DFT results

1. BH3 on the hydroxylated (001) facet of anatase-phase TiO2 carrying 4.7 terminal OH groups per nm², coverage 0.78 × 10¹⁴ cm⁻², molecular state: ωB97M-V//r2SCAN+rVV10 (remark: not checked against measurements; the real surface's reconstruction is left out; counts from the monomer, though the vapour can be largely dimers; at best metastable, as a reacted form is lower in r2SCAN+rVV10) adsorption energy (negative if bound) -1.15 eV
2. SiCl4 adsorbed on fluorinated monoclinic ZrO2(-111), with 18.0 F per nm², coverage 0.75 per nm², intact: HSE06-D3//r2SCAN+rVV10 (remark: not checked against measurements; the surface is metastable, as it has a lower form) adsorption energy (negative if bound) -0.59 eV
3. Sn(NEtMe)4 adsorbed on hydroxylated α-Al2O3(0001), with 15.3 bridging OH per nm², coverage 0.73 per nm², intact: ωB97M-V//r2SCAN+rVV10 (remark: not checked against measurements) adsorption energy (negative if bound) -1.20 eV
4. NF3 adsorbed on amorphous SiO2 with 4.1 OH per nm², coverage 0.69 per nm², intact: rev-vdW-DF2//r2SCAN+rVV10 (remark: the same calculation in r2SCAN+rVV10 missed its lab check; one small patch, and a learned potential made the glass; the surface is metastable, as it has a lower form; at best metastable, as a reacted form is lower in r2SCAN+rVV10) adsorption energy (negative if bound) -0.26 eV
5. Al(CH3)3 adsorbed on Al/Ni-terminated NiAl(110) precovered with 22.4 Ni per nm², 0.94 nm² cell: RPBE//rev-vdW-DF2 (remark: the same calculation in rev-vdW-DF2 missed its lab check on clean surfaces; the surface itself rearranges; the program warned about an electronic state; the layer rearranges into a higher form than its reference, and a lower one may exist; an adsorbed state may be short-lived) adsorption energy (negative if bound) -1.84 eV, change in adsorption energy from the clean surface (positive if weaker) -1.89 eV
6. PF3 adsorbed on Rh(111) precovered with 3.0 PF3 per nm², 1.01 nm² cell: optB88-vdW//rev-vdW-DF2 (remark: the same calculation in rev-vdW-DF2 missed its lab check on clean surfaces) adsorption energy (negative if bound) -1.96 eV, change in adsorption energy from the clean surface (positive if weaker) -0.15 eV
7. H2O/Ge(111):H, with each top-layer Ge bonded to a single H, coverage 0.80 × 10¹⁴ cm⁻², molecular state: rev-vdW-DF2//r2SCAN+rVV10 (remark: not checked against measurements) adsorption energy (negative if bound) -0.09 eV
8. Ta(NtBu)(NEtMe)3 adsorbed on bare Cu(111), coverage 0.67 × 10¹⁴ cm⁻², molecular state: vdW-DF2 (remark: the same calculation in r2SCAN+rVV10 missed its lab check) adsorption energy (negative if bound) -0.47 eV
9. HCOOH on am-InGaZnO4 with a surface OH concentration of 6.9×10¹⁴ cm⁻², coverage 0.86 × 10¹⁴ cm⁻², molecular state: ωB97M-V//r2SCAN+rVV10 (remark: not checked against measurements; one small patch, and a learned potential made the glass; the surface is metastable, as it has a lower form) adsorption energy (negative if bound) -1.12 eV
10. CO2/β-Ga2O3(010) adsorption system, bare surface, coverage 0.73 × 10¹⁴ cm⁻², molecular state: HSE06-D3//r2SCAN+rVV10 (remark: the surface is metastable, as it has a lower form) adsorption energy (negative if bound) -1.67 eV
11. HCl on the (111) surface of iridium precovered with 7.8 chlorine atoms per nm², simulation cell of 1.03 nm² in the surface plane: RPBE//rev-vdW-DF2 (remark: the same calculation in rev-vdW-DF2 missed its lab check on clean surfaces; the search may have missed a lower arrangement of the layer) adsorption energy (negative if bound) 0.07 eV
12. SiH4 on the (111) surface of nickel: RPBE//rev-vdW-DF2 (remark: the same calculation in rev-vdW-DF2 missed its lab check; some starts fell apart, so it may be short-lived) adsorption energy (negative if bound) -1.00 eV
13. adsorbed SiHCl3 on tetragonal MoSi2(112) (Si termination, 16.9 F/nm² preadsorbed), simulation cell of 1.24 nm² in the surface plane: r2SCAN+rVV10//rev-vdW-DF2 (remark: the same calculation in rev-vdW-DF2 missed its lab check on clean surfaces; the surface itself rearranges; may include a further rebuilding of the surface) adsorption energy (negative if bound) -0.42 eV, change in adsorption energy from the clean surface (positive if weaker) -0.01 eV
14. hexafluoroacetylacetone (enol) adsorbed on bare monoclinic WO3(001), coverage 0.92 × 10¹⁴ cm⁻², molecular state: HSE06-D3//r2SCAN+rVV10 (remark: not checked against measurements) adsorption energy (negative if bound) -0.86 eV
15. H2S bound to hydroxylated monoclinic HfO2(-111), areal OH densities: terminal 2.3/nm², bridging 2.3/nm², coverage 0.76 × 10¹⁴ cm⁻², molecular state: ωB97M-V//r2SCAN+rVV10 (remark: not checked against measurements) adsorption energy (negative if bound) -0.89 eV
16. atomic O adsorbed on hydroxylated rutile SnO2(110), with 4.7 terminal OH and 4.7 bridging OH per nm², coverage of 0.78 × 10¹⁴ cm⁻²: ωB97M-V//r2SCAN+rVV10 (remark: not checked against measurements; depends on the slab's thickness; at best metastable, as a reacted form is lower in r2SCAN+rVV10; a bond of the surface opens) adsorption energy (negative if bound) -1.27 eV, adsorption energy (against half a free O2 molecule) 1.40 eV